Simulation summary

RPBE gives the •C≡Si3 defect near the interface of SiO₂ on polar-face 4H-SiC in model 2 (0.8 Å into the 4H-SiC from interface 2, the C face, (000-1), of 4H-SiC against SiO2, total charge 0, reaction: C• + H2 → C-H + H) (remark: one path at one site in one model; the same calculation in HSE06 missed its lab check) a forward barrier of 0.99 eV, a reverse barrier of 0.75 eV and a reaction energy (final less initial state) of 0.24 eV. r²SCAN predicts that a Si dangling bond (backed by three Si, a model of the Pb1 centre) near the interface of SiO₂ layer on Si(001) (model no. 2) (1.1 Å into the Si from interface 2, total charge 0, reaction: Si• + H2 → Si-H + H) (remark: one path at one site in one model; the released atom ends up bonded, not free; the same calculation in HSE06 missed its lab check) has a forward barrier of 0.98 eV, a reverse barrier of 0.61 eV and a reaction energy (final less initial state) of 0.37 eV.